DFT results

Within PET-MAD-S 1.6+D3(BJ) (machine-learned potential), a neutral vacancy on the tin sublattice (next to 2 S and 4 Se) in S1 Se3 Sn2 (#31) (24-atom cell, chemical potentials of the pure elements) is found to have a formation energy E_f of 2.95 eV.
Within MS0, a neutral vacancy on the indium sublattice (site 4 of 4) in As7 In8 Sb1 (#146) (32-atom cell, chemical potentials of the pure elements) (remark: doubtful: it includes the strain energy of another functional's geometry) is found to have a formation energy E_f of 1.90 eV.
A neutral Sn vacancy in NbPt6Sn (P4/mmm) (32-atom cell, from the pure elements) was studied in r2SCAN, where its formation energy E_f equals 0.60 eV.
A neutral C vacancy in Y4C2Te (P21/m) (28-atom cell, from the pure elements) was studied in MACE-MPA-0 (machine-learned potential), where its formation energy E_f equals 1.06 eV.
A neutral Cd-on-Zn antisite in Cd3ZnSTe3 (R3m) (32-atom cell, from the pure elements) was studied in LDA (remark: doubtful: it includes the strain energy of another functional's geometry), where its formation energy E_f equals -0.08 eV.
Within PET-MAD-S 1.6 (machine-learned potential), a neutral arsenic self-interstitial in As1 P2 Pd3 Sr2 (#71) (32-atom cell, chemical potentials of the pure elements) is found to have a formation energy E_f of 2.02 eV.
Within PBEsol, a neutral vacancy on the phosphorus sublattice (site 2 of 2) in As3 In8 N3 P2 (#6) (32-atom cell, chemical potentials of the pure elements) (remark: doubtful) is found to have a formation energy E_f of 1.18 eV.
Within LDA, a neutral vacancy on the cobalt sublattice (site 1 of 2) in Co3 Mn4 Rh1 (#139) (32-atom cell, chemical potentials of the pure elements) is found to have a formation energy E_f of 2.11 eV.